Simulation summary

L21 GaFe2Ti, neutral antisite Ga on the Ti sublattice, 32-site supercell by PBEsol -> electronic density of states near the Fermi level (within about 0.4 eV) 0.907 states/eV per atom, spin polarization near EF -47.09 %, largest local spin magnetic moment μ_spin 0.868 Bohr magnetons
CuMgCa (space group P31m, No. 157), neutral vacant Cu site (next to 6 Ca and 3 Mg), 27-site supercell by PBEsol -> electronic density of states near the Fermi level (within about 0.4 eV) 0.633 states/eV per atom
Al3PdCo2Zr3 (space group P31m, No. 157), neutral antisite Al on the Co sublattice, 27-site supercell by r2SCAN -> electronic density of states near the Fermi level (within about 0.4 eV) 0.458 states/eV per atom
InNi2Lu2 (space group P4/mbm, No. 127), In-site Mg, substituted fraction x = 1/6 by HISS -> electronic density of states near the Fermi level (within about 0.4 eV) 0.412 states/eV per atom
Al3ZnAg4Sr2 (space group P-4m2, No. 115), neutral vacant Sr site, 40-site supercell by HSE06 -> electronic density of states near the Fermi level (within about 0.4 eV) 0.467 states/eV per atom
Pd2LaSbP (space group Cmme, No. 67) by MS1 -> electronic density of states near the Fermi level (within about 0.4 eV) 0.358 states/eV per atom
AlNiCo2 (space group R3m, No. 160), Co-site Ru (next to 9 Co and 3 Ni), 6.25% Ru doping by r2SCAN -> electronic density of states near the Fermi level (within about 0.4 eV) 0.758 states/eV per atom, spin polarization near EF -45.70 %, total spin moment per cell 29.65 Bohr magnetons, largest local spin magnetic moment μ_spin 1.996 Bohr magnetons
IrAl2 (space group P31m), Zn substituting for Al (13-fold site), 1 in 36 by HSE06 -> electronic density of states near the Fermi level (within about 0.4 eV) 0.207 states/eV per atom
Ca2MgCu3Sn4 (space group C222), Hf substituting for Ca, 1 in 6 by HSE06 -> electronic density of states near the Fermi level (within about 0.4 eV) 0.245 states/eV per atom
Ti4W4C5 (space group R3m) by HSE06 -> electronic density of states near the Fermi level (within about 0.4 eV) 0.328 states/eV per atom
WTa2CN2 (space group P3m1, No. 156), neutral antisite Ta on the W sublattice, 24-site supercell by WC -> electronic density of states near the Fermi level (within about 0.4 eV) 0.212 states/eV per atom
Al3PtRu2 (space group Cmmm, No. 65), Al-site Zn (14-fold site), substituted fraction x = 1/12 by GAM -> electronic density of states near the Fermi level (within about 0.4 eV) 0.508 states/eV per atom
AlHgAg2Sc4 (space group C2/m, No. 12) by OFR2 -> electronic density of states near the Fermi level (within about 0.4 eV) 0.811 states/eV per atom
Ga6Zr10N (space group P-31m, No. 162), neutral antisite N on the Ga sublattice, 34-site supercell by PBEsol -> electronic density of states near the Fermi level (within about 0.4 eV) 0.787 states/eV per atom
Ga12TiY3 (space group P4/mmm, No. 123), neutral Ga self-interstitial, 32-site supercell by AM05 -> electronic density of states near the Fermi level (within about 0.4 eV) 0.409 states/eV per atom
AlNiPtLa (space group R3m, No. 160), Al-site Ga, substituted fraction x = 1/8 by vdW-DF2 -> electronic density of states near the Fermi level (within about 0.4 eV) 0.595 states/eV per atom